| Formula | Symmetry | Theory | Remark | net magnetic moment μ [μB/atom] |
|---|---|---|---|---|
| Cr<sub>3</sub>Hf<sub>4</sub>Na<sub>2</sub>O<sub>24</sub>Si<sub>3</sub> | P1 | r2SCAN meta-GGA | - | 0.0 |
| O<sub>7</sub>SrW<sub>2</sub> | P2<sub>1</sub>/c | r2SCAN meta-GGA | - | 0.0 |
| CaIn<sub>2</sub>La<sub>3</sub> | P4/mmm | DFT (PBEsol) | - | 0.0 |
| GaHoSc | Pnma | r2SCAN meta-GGA | 4f moments left out | 0.4 |
| K2GeH2 | P21/m | r2SCAN meta-GGA | - | 0.0 |
| Bi<sub>2</sub>InK<sub>2</sub>RbS<sub>6</sub> | P-3m1 | r2SCAN+rVV10 | - | 0.0 |
| Sc<sub>6</sub>Te<sub>9</sub>Zr | P-31m | DFT (PBEsol) | - | 0.0 |
| CsErO<sub>2</sub> | I-42d | PBE0 | 4f moments left out | 0.0 |
| O<sub>12</sub>Si<sub>2</sub>W<sub>3</sub> | Pbcn | r2SCAN+U | - | 0.0 |
| Ag<sub>2</sub>O<sub>9</sub>Ti<sub>4</sub> | P-3c1 | HSE06 hybrid DFT | - | 0.0 |
| Th2TiO6 | Ccce | HSE06 hybrid DFT | - | 0.0 |
| BrGa<sub>2</sub>Hg<sub>4</sub>ITe<sub>6</sub> | Pm | r2SCAN+rVV10 | - | 0.0 |
| TlGaO3 | P63/mmc | r2SCAN meta-GGA | - | 0.0 |
| Ge<sub>4</sub>NiPt<sub>3</sub>Te<sub>4</sub> | R3 | r2SCAN+rVV10 | - | 0.0 |
| antiperovskite InNNi<sub>3</sub> | - | r2SCAN meta-GGA | - | 0.0 |
| AlFeH<sub>6</sub>Tl | C2/m | r2SCAN+rVV10 | - | 0.0 |